Q: What does DFT (r2SCAN) give for tetragonal CuBaAs(110) surface (I4₁md) (thickness t = 7.8 Å)?
A: The electron affinity χ is 2.7 eV.

Task: estimate the DFT-LDA result for trigonal ordered Hf₀.₅Ti₀.₅N (P-3m1).
Answer: electronic density of states near the Fermi level (within about 0.4 eV) 0.363 states/eV per atom

Q: What does hybrid DFT (HSE06) give for rhombohedral NiPtSr₂O₆(11-20) surface (R-3) (thickness t = 5.6 Å)?
A: The calculated Eg (direct) is 1.274 eV.

Task: estimate the DFT (PBEsol) result for the (10-10) surface of CaIn2Bi2 (P63/mmc) (8.0 Å film).
Answer: surface formation energy 0.6 J/m2

Q: What does hybrid DFT (HSE06) give for V_{Ag}⁰ (10-fold site) in trigonal Ag₅Ge₂O₆ (P-31m) (periodic cell with 39 atoms)?
A: The electronic density of states near the Fermi level (within about 0.4 eV) is 0.114 states/eV per atom.

Task: estimate the DFT (r2SCAN) result for monoclinic Ni₂CoFe (Pm).
Answer: magnetization M 1.5 μB per atom

Task: estimate the DFT (PBEsol) result for monoclinic Ni₂Pd₂Pt₆CoMn (Pm).
Answer: density 16.23 g/cm^3, average nearest-neighbour interatomic distance 2.619 Å, length of lattice vector a 4.634 Å, lattice constant b 2.720 Å, c lattice constant 13.11 Å and β angle of the conventional unit cell 91.07 °

Task: estimate the DFT (PBEsol) result for monoclinic ordered ZrNbFe₂As₀.₅P₁.₅ (Pm).
Answer: electronic density of states near the Fermi level (within about 0.4 eV) 0.675 states/eV per atom and mixing enthalpy with respect to Pmn21 ZrNbFe₂P₂ and Pmn21 ZrNbFe₂As₂ 5.175 meV atom⁻¹